## hydroxylated m-HfO2(-111) with terminal and bridging OH coverages of 2.3 and 2.3 nm⁻², surface Hf atom (bonded to 6 O, and to Cl of the adsorbate; 1.8 Å below the adsorbate-free surface's top heavy atom; one of 2 alike) beside the adsorbed product of the step O-H* + ZrCl4 → O-ZrCl3* + HCl, surface coverage 0.76 nm⁻²
r2SCAN ΔSCF on r2SCAN+rVV10 geometries results
remark: its lab check passed, but had no case like this; the product may have lower forms; less sure for a transition metal in a compound
ΔBE(Hf 4f7/2) vs. the substrate peak: 0.14 eV
Hf 4f7/2 XPS shift due to initial-state effects, measured from the substrate's own peak: 0.12 eV
Hf 4f7/2 XPS shift due to final-state effects, measured from the substrate's own peak: 0.02 eV

## 4H-SiC, Au interstitial defect, spin state with total moment 1 μB for defect charge 0 and 0 μB for defect charge -1, metastable form of the defect at charge 0
DD-r2SCAN results
remark: one charge is never the lowest (negative U); such values missed their lab check
photon energy of vertical emission on electron capture at charge 0, if radiative: 0.67 eV
vertical absorption energy for exciting an electron from the defect at charge -1 to the conduction band: 1.63 eV
E_em^vert (h⁺ capture, initial q = -1): 1.87 eV
optical ionization energy (vertical) for hole detrapping from charge 0: 2.83 eV